First-principles data

[PET-OMat-S (machine-learned potential)] VNiP (F-43m), (110) surface, 9.5 Å film: E_surf = 1.23 J m-2
[DFT-LDA] AlCuAg(100) slab (C2/m, #12), 6.6 Å film: calculated band gap = 0.00 eV
[GGA-PBE] PdRh, (110)-cut slab, about 8 Å thick ({100} on the underlying cubic axes), with Fe for the outermost Pd: work function φ = 4.75 eV
[HSE06@PBE] niobium(V) oxide (Nb2O5) (Pmmn, #59), (010) surface plane, 6.4 Å film: ionization potential (IP) = 6.96 eV; vs measured: Nb2O5 (phase not stated): ionisation energy 7.79 eV
[r²SCAN+SOC] Rh2LiSi2 (P4/mbm, #127), neutral Va_{Rh}, 30-atom cell: DOS near E_F (about ±0.4 eV) = 0.254 states/eV per atom
[GGA-PBE] BN, sheet: ionization potential (IP) = 5.82 eV
[GGA-PBE] PbSiC2 (R3m, #160): a-axis lattice constant = 3.416 angstrom, c-axis lattice parameter = 17.02 angstrom, theoretical density = 7.511 g cm⁻³, mean nearest-neighbour distance = 1.981 angstrom, minimum distance between any two atoms = 1.843 angstrom
[GGA-PBE] Al5CuMoW (P4/mmm, #123), Ni_{Cu}, 1 in 4: a-axis lattice constant = 3.784 angstrom, c-axis lattice parameter = 8.252 angstrom, mean distance between the dopant and its 12 nearest neighbours = 2.698 angstrom, volume change per atom = -0.269 %